DFT results

- gaseous AlH3(PH3), name: trihydrido(phosphine)aluminium: ωB97X-D3(BJ) Al–H distance (center to ligand) 1.595 Å, distance between Al and P 2.508 Å, bond angle ∠(H–Al–H) 118 °, H–Al–P interatomic angle 97 °
- gaseous AlHI2: PBE0-D3(BJ) Al-H bond length (central atom to ligand) 1.568 Å, Al-I bond length (central atom to ligand) 2.459 Å, intrinsic atomic orbital (IAO) charge of the central Al atom 0.57 e, net Bader charge on the Al center 2.17 e
- gaseous [AlH2(NEt2)]2: PBE0-D3(BJ) Al-H bond length (central atom to ligand) 1.593 Å, Al-N bond length (central atom to ligand) 1.962 Å, intrinsic atomic orbital (IAO) charge of the central Al atom 0.74 e, net Bader charge on the Al center 2.33 e, separation of the two central atoms 2.770 Å
- an intermediate of the gas-phase ligand exchange AlH(CH3)2 + AlI3 → Al(CH3)2I + AlHI2, singlet, with both the old and the new bonds: ωB97X-D3(BJ) d(Al–H) for the bond formed by the reaction 1.67 Å, Al–H Mayer BO (bond made in the reaction) 0.53
- gaseous AlH(OSiMe3), name: hydrido(trimethylsiloxo)aluminium: ωB97X-D3(BJ) Al–H distance (center to ligand) 1.609 Å, distance between Al and O 1.686 Å, H–Al–O interatomic angle 116 °
- TS of the silylation AlH(CH3)2(g) + SiHCl3(g) → Al(SiCl3)(CH3)2(g) + H2(g), on the singlet surface: ωB97X-D3(BJ) length of the Al-H bond being cleaved 1.71 Å, Mayer bond order for the Al-H bond being cleaved 0.54, length of the H-Si bond being cleaved 1.83 Å, Mayer bond order for the H-Si bond being cleaved 0.35, length of the forming Al–Si bond 2.64 Å, forming-bond Al-Si Mayer BO 0.42
- gaseous AlH2Me⁺, doublet, cation of: dihydrido(methyl)aluminium: ωB97X-D3(BJ) Al–H distance (center to ligand) 1.557 Å, distance between Al and C 2.270 Å, smallest C–Al–H valence angle 102 °, largest angle subtended at Al by C and H 105 °, bond angle ∠(H–Al–H) 153 °
- gas-phase ligand-exchange TS for SiH2Cl2 + Al(CH3)3 → SiHCl2CH3 + AlH(CH3)2, on the singlet surface: ωB97X-D3(BJ) length of the forming Al–H bond 1.71 Å, forming-bond Al-H Mayer BO 0.37
- gaseous AlH(SiMe3)⁻, singlet, anion of: hydrido(trimethylsilyl)aluminium: ωB97X-D3(BJ) Al–H distance (center to ligand) 1.690 Å, distance between Al and Si 2.530 Å, H–Al–Si interatomic angle 88 °
- gaseous AlH2(vinyl)⁺, doublet, cation of: dihydrido(vinyl)aluminium: ωB97X-D3(BJ) Al–H distance (center to ligand) 1.558 Å, Al–C distance (center to ligand) 2.116 Å, smallest C–Al–H valence angle 107 °, largest angle subtended at Al by C and H 110 °, bond angle ∠(H–Al–H) 143 °
- gaseous AlH2(PH3)⁻, singlet, anion of: dihydrido(phosphine)aluminium: ωB97X-D3(BJ) Al–H distance (center to ligand) 1.677 Å, distance between Al and P 2.497 Å, bond angle ∠(H–Al–H) 99 °, smallest H–Al–P valence angle 82 °, largest angle subtended at Al by H and P 88 °
- gaseous AlH(NMe2), name: (dimethylamido)hydridoaluminium: ωB97X-D3(BJ) Al–H distance (center to ligand) 1.604 Å, distance between Al and N 1.780 Å, H–Al–N interatomic angle 115 °
- gaseous AlH(SH)⁻, singlet, anion of: hydrido(sulfanyl)aluminium: ωB97X-D3(BJ) Al–H distance (center to ligand) 1.684 Å, distance between Al and S 2.325 Å, H–Al–S interatomic angle 91 °
- gaseous AlH2(NMe2): PBE0-D3(BJ) Al-H bond length (central atom to ligand) 1.583 Å, Al-N bond length (central atom to ligand) 1.771 Å, intrinsic atomic orbital (IAO) charge of the central Al atom 0.81 e, net Bader charge on the Al center 2.27 e
- gaseous AlH2(SiH3)⁺, doublet, cation of: dihydrido(silyl)aluminium: ωB97X-D3(BJ) Al–H distance (center to ligand) 1.560 Å, distance between Al and Si 2.792 Å, bond angle ∠(H–Al–H) 150 °, H–Al–Si interatomic angle 105 °
- gaseous AlH3(py), py: pyridine: PBE0-D3(BJ) Al-H bond length (central atom to ligand) 1.602 Å, Al-N bond length (central atom to ligand) 2.032 Å, intrinsic atomic orbital (IAO) charge of the central Al atom 0.52 e, net Bader charge on the Al center 2.28 e
- gaseous [AlH2F]2: PBE0-D3(BJ) Al-H bond length (central atom to ligand) 1.570 Å, Al-F bond length (central atom to ligand) 1.830 Å, intrinsic atomic orbital (IAO) charge of the central Al atom 1.03 e, net Bader charge on the Al center 2.37 e, separation of the two central atoms 2.798 Å
- vapor-phase ligand metathesis of AlH(CH3)2 with BH3 giving AlH2(CH3) and BH2CH3: ωB97X-D3(BJ) new Al–H bond length in the first product 1.59 Å, Mayer bond order (MBO) of the newly formed Al–H bond in the first product 0.95, Al Hirshfeld charge (first product) 0.52 e, B-C bond length in the second product (bond formed by the reaction) 1.56 Å, B-C Mayer BO (bond formed, product 2) 1.16, net charge on B in the second product from Hirshfeld population analysis 0.18 e
- gaseous AlH(OSiMe3)⁻, singlet, anion of: hydrido(trimethylsiloxo)aluminium: ωB97X-D3(BJ) Al–H distance (center to ligand) 1.731 Å, distance between Al and O 1.798 Å, H–Al–O interatomic angle 97 °
- gaseous AlH2F: PBE0-D3(BJ) Al-H bond length (central atom to ligand) 1.574 Å, Al-F bond length (central atom to ligand) 1.651 Å, intrinsic atomic orbital (IAO) charge of the central Al atom 1.11 e, net Bader charge on the Al center 2.33 e
- gaseous AlH2(PH3), name: dihydrido(phosphine)aluminium: ωB97X-D3(BJ) Al–H distance (center to ligand) 1.597 Å, distance between Al and P 2.463 Å, bond angle ∠(H–Al–H) 121 °, H–Al–P interatomic angle 99 °
- transition state of the gas-phase ligand exchange SiH2Cl2 + Al(N(CH3)2)3 → SiHCl2N(CH3)2 + AlH(N(CH3)2)2, step 2 of the 2-step singlet mechanism: ωB97X-D3(BJ) d(Al–H) for the bond formed by the reaction 1.81 Å, Al–H Mayer BO (bond made in the reaction) 0.38
- reactant-side complex (gas-phase ligand exchange, IrH(CO)4 + AlCl3 → IrCl(CO)4 + AlHCl2), 2S+1 = 1: ωB97X-D3(BJ) d(Al–H) for the bond formed by the reaction 3.04 Å, Al–H Mayer BO (bond made in the reaction) 0.00
- gaseous AlHPh⁺, singlet, cation of: hydrido(phenyl)aluminium: ωB97X-D3(BJ) Al–H distance (center to ligand) 1.555 Å, Al–C distance (center to ligand) 1.874 Å, C–Al–H interatomic angle 180 °